DD-RSH-CAM predicts that a scandium-on-hafnium substitution in HfSiO4 [No. 141] has a distance from the Sc atom to its nearest neighbour, O (charge +1) of 2.03 Å, a displacement of the Sc atom from the lattice site (charge +1) of 0.26 Å, a distance from the Sc atom to its nearest neighbour, O (charge -1) of 2.14 Å and a displacement of the Sc atom from the lattice site (charge -1) of 0.00 Å.